Simulation summary

orthorhombic BaPuO₃ by r²SCAN+U → net spin moment 0.80 μB per atom
paraelectric hexagonal YMnO3 (space group P63/mmc) by r²SCAN+U → average spin moment m_s per Mn site including the moments it induces 4 Bohr magnetons